{"compound": "vapor-phase oxidative addition (OA) step Mo(CO)₅ + SiH₂Cl₂ → MoH(SiHCl₂)(CO)₅", "method": "ωB97M-V//ωB97X-D3(BJ) (ωB97X-V for some structures)", "Eckart tunneling factor at the highest transition state (100 °C)": 1, "Eckart tunneling factor at the highest transition state (200 °C)": 1, "Eckart tunneling factor at the highest transition state (300 °C)": 1, "Eckart tunneling factor at the highest transition state (400 °C)": 1}
{"compound": "the gas-phase addition OsO4 + H2 → OsO2(OH)2", "method": "ωB97M-V//ωB97X-D3(BJ)", "Eckart tunneling factor at the highest transition state (100 °C)": 2.9, "Eckart tunneling factor at the highest transition state (200 °C)": 1.8, "Eckart tunneling factor at the highest transition state (300 °C)": 1.5, "Eckart tunneling factor at the highest transition state (400 °C)": 1.3}
{"compound": "exchange reaction Ti(CH₃)Cl₃(g) + Si₂H₆(g) → TiHCl₃(g) + CH₃SiH₂SiH₃(g)", "method": "ωB97M-V//ωB97X-D3(BJ)", "Eckart tunneling factor at the highest transition state (100 °C)": 1.1, "Eckart tunneling factor at the highest transition state (200 °C)": 1, "Eckart tunneling factor at the highest transition state (300 °C)": 1, "Eckart tunneling factor at the highest transition state (400 °C)": 1}
{"compound": "exchange reaction MoF₆(g) + AlH(CH₃)₂(g) → MoHF₅(g) + Al(CH₃)₂F(g)", "method": "ωB97M-V//ωB97X-D3(BJ)", "Eckart tunneling factor at the highest transition state (100 °C)": 1, "Eckart tunneling factor at the highest transition state (200 °C)": 1, "Eckart tunneling factor at the highest transition state (300 °C)": 1, "Eckart tunneling factor at the highest transition state (400 °C)": 1}
{"compound": "gas-phase reaction RuO4 + SiH3OH → RuO3(OSiH3)(OH)", "system": "second reactant: a molecular model of a lone silanol, in its smallest model; surface modeled: silica", "method": "ωB97M-V//ωB97X-D3(BJ)", "Eckart tunneling factor at the highest transition state (100 °C)": 2, "Eckart tunneling factor at the highest transition state (200 °C)": 1.5, "Eckart tunneling factor at the highest transition state (300 °C)": 1.3, "Eckart tunneling factor at the highest transition state (400 °C)": 1.2}
{"compound": "homogeneous gas-phase silylation step Al(CH₃)₂Cl + SiHCl₃ → Al(SiCl₃)(CH₃)Cl + CH₄", "method": "ωB97M-V//ωB97X-D3(BJ)", "Eckart tunneling factor at the highest transition state (100 °C)": 4.4, "Eckart tunneling factor at the highest transition state (200 °C)": 2.3, "Eckart tunneling factor at the highest transition state (300 °C)": 1.7, "Eckart tunneling factor at the highest transition state (400 °C)": 1.5}
{"compound": "gas-phase reaction Si(OCH3)3(CH2CH2CH3) + Si(NH2)4 → Si(NH2)3(NHSi(OCH3)2(CH2CH2CH3)) + CH3OH", "system": "second reactant: a molecular model of an amino group; surface modeled: silicon nitride", "method": "ωB97M-V//ωB97X-D3(BJ)", "Eckart tunneling factor at the highest transition state (100 °C)": 2.5, "Eckart tunneling factor at the highest transition state (200 °C)": 1.7, "Eckart tunneling factor at the highest transition state (300 °C)": 1.4, "Eckart tunneling factor at the highest transition state (400 °C)": 1.3}
{"compound": "gas-phase abstraction Cu(iPr-amd) + H → Cu(CH3CH(CH3)NC(CH2)NCH(CH3)CH3) + H2", "system": "iPr-amd: N,N'-diisopropylacetamidinate", "method": "ωB97M-V//ωB97X-D3(BJ)", "Eckart tunneling factor at the highest transition state (100 °C)": 4.5, "Eckart tunneling factor at the highest transition state (200 °C)": 2.5, "Eckart tunneling factor at the highest transition state (300 °C)": 1.9, "Eckart tunneling factor at the highest transition state (400 °C)": 1.6}
{"compound": "addition reaction WOF₄ + SiH₄ → W(SiH₃)(OH)F₄ in the gas phase", "method": "ωB97M-V//ωB97X-D3(BJ)", "Eckart tunneling factor at the highest transition state (100 °C)": 5.1, "Eckart tunneling factor at the highest transition state (200 °C)": 2.5, "Eckart tunneling factor at the highest transition state (300 °C)": 1.8, "Eckart tunneling factor at the highest transition state (400 °C)": 1.5}
{"compound": "gas-phase abstraction from BCl₃ by CH₃ to form BCl₂ and CH₃Cl", "method": "ωB97M-V//ωB97X-D3(BJ)", "Eckart tunneling factor at the highest transition state (100 °C)": 1, "Eckart tunneling factor at the highest transition state (200 °C)": 1, "Eckart tunneling factor at the highest transition state (300 °C)": 1, "Eckart tunneling factor at the highest transition state (400 °C)": 1}
{"compound": "gas-phase reaction RuO4 + Si(OH)(CH3)(OSiH3)2 → RuO3(OSi(CH3)(OSiH3)2)(OH)", "system": "second reactant: a molecular model of a silanol beside a methyl; surface modeled: a low-k organosilicate", "method": "ωB97M-V//ωB97X-D3(BJ)", "Eckart tunneling factor at the highest transition state (100 °C)": 1.8, "Eckart tunneling factor at the highest transition state (200 °C)": 1.4, "Eckart tunneling factor at the highest transition state (300 °C)": 1.3, "Eckart tunneling factor at the highest transition state (400 °C)": 1.2}
{"compound": "the gas-phase addition MoO2Br2 + SiH4 → Mo(SiH3O)(OH)Br2", "method": "ωB97M-V//ωB97X-D3(BJ)", "Eckart tunneling factor at the highest transition state (100 °C, singlet path)": 5.5, "Eckart tunneling factor at the highest transition state (200 °C, singlet path)": 2.5, "Eckart tunneling factor at the highest transition state (300 °C, singlet path)": 1.8, "Eckart tunneling factor at the highest transition state (400 °C, singlet path)": 1.5}
{"compound": "vapor-phase oxidative addition (OA) step Ir(CH₂CHCH₂)(CO)₂ + NH₃ → IrH(CH₂CHCH₂)(NH₂)(CO)₂", "method": "ωB97M-V//ωB97X-D3(BJ)", "Eckart tunneling factor at the highest transition state (100 °C)": 3, "Eckart tunneling factor at the highest transition state (200 °C)": 1.9, "Eckart tunneling factor at the highest transition state (300 °C)": 1.5, "Eckart tunneling factor at the highest transition state (400 °C)": 1.4}
{"compound": "addition reaction MoO₂Br₂ + SiH₄ → MoO(SiH₃)(OH)Br₂ in the gas phase", "method": "ωB97M-V//ωB97X-D3(BJ)", "Eckart tunneling factor at the highest transition state (100 °C)": 6.9, "Eckart tunneling factor at the highest transition state (200 °C)": 2.8, "Eckart tunneling factor at the highest transition state (300 °C)": 1.9, "Eckart tunneling factor at the highest transition state (400 °C)": 1.6}
{"compound": "gas-phase oxygen transfer Ir(C2H4)Cp + N2O → IrO(C2H4)Cp + N2", "method": "ωB97M-V//ωB97X-D3(BJ)", "remark": "spin-contaminated", "Eckart tunneling factor at the highest transition state (100 °C)": 5.1, "Eckart tunneling factor at the highest transition state (200 °C)": 2.6, "Eckart tunneling factor at the highest transition state (300 °C)": 1.9, "Eckart tunneling factor at the highest transition state (400 °C)": 1.6}
{"compound": "the gas-phase reaction SiCl3(CH2CH2CH3) + Si(CH3)(OSiH3)3 → SiCl2(CH3)(CH2CH2CH3) + SiCl(OSiH3)3", "system": "second reactant: a molecular model of a methyl; surface modeled: a low-k organosilicate", "method": "ωB97M-V//ωB97X-D3(BJ)", "Eckart tunneling factor at the highest transition state (100 °C)": 1, "Eckart tunneling factor at the highest transition state (200 °C)": 1, "Eckart tunneling factor at the highest transition state (300 °C)": 1, "Eckart tunneling factor at the highest transition state (400 °C)": 1}